Task: estimate the GW (G₀W₀@PBE) result for InGa2AlAs4 (P-4m2).
Answer: calculated band gap E_g 1.13 eV

Task: estimate the HSE06@PBE result for a 2D form of germanium(II) selenide (both in-plane lattice constants changed by +1.6%).
Answer: valence band maximum below the vacuum level 4.69 eV

Q: What does MACE-MPA-0 (machine-learned potential) give for CaZnO2 (P3m1, trigonal) (remark: without LO-TO splitting)?
A: The highest-frequency Γ mode without LO–TO splitting is 469 cm-1.

Q: What does PBEsol give for LiZn2 (P6/mmm)?
A: The softest optical mode frequency at q = 0 (negative if unstable) is -41.53 cm-1.

Task: estimate the PBEsol result for cubic barium metastannate.
Answer: heat of formation -2.31 eV atom⁻¹

Task: estimate the PBE+D3(BJ) result for WMoS4 (P-6m2, hexagonal) (biaxially strained by +2% in the (0001) plane, cell otherwise fixed).
Answer: static k value 12.4

Task: estimate the rSCAN result for HfZrNbN3 (I4mm, tetragonal) (+2% biaxial strain parallel to (110)) (remark: doubtful: the average over energy may be far from the value at the Fermi level itself, and can even change the other way).
Answer: DOS near E_F (about ±0.2 eV) 0.324 states/eV per atom

Task: estimate the GLLB-SC result for In2GaAlN4 (Pm) (+2% uniaxial strain along [010], other dimensions held).
Answer: m_e* 0.14 m₀